subsurface H_i in Ru(0001), 1.7 H atoms/nm², most stable site up to 2.15 Å deep
functional: rev-vdW-DF2
remark: this method missed its lab check on pure metals
hydrogen absorption energy E_abs referenced to gas-phase 1/2 H2 (negative values are exothermic): 0.46 eV
energy with respect to surface-adsorbed H: 1.07 eV

bare Co(0001), tricarbonyl(trimethylenemethane)ruthenium adsorbed on a full inhibitor layer of butanethiol (bound by BuSH → C4H9S* + ½ H2; 6.1 per nm²), less one molecule per cell,, 1.47 nm² cell
functional: r2SCAN+rVV10
remark: not checked against measurements
molecular E_ads, negative for exothermic adsorption: -0.49 eV

gaseous TaCl3(OAc), name: (acetato)trichlorotantalum
functional: ωB97M-V//ωB97X-D3(BJ)
remark: not checked against measurements; a ground state's spin is unsure
electron affinity (adiabatic): 1.58 eV

reaction iPr-amd* → CH3CH(CH3)NCCH3* + CH3CH(CH3)N* on Ni/Si-terminated NiSi(111), iPr-amd: N,N'-diisopropylacetamidinate
functional: RPBE//rev-vdW-DF2
energy barrier for the surface reaction from the adsorbed initial state: 0.52 eV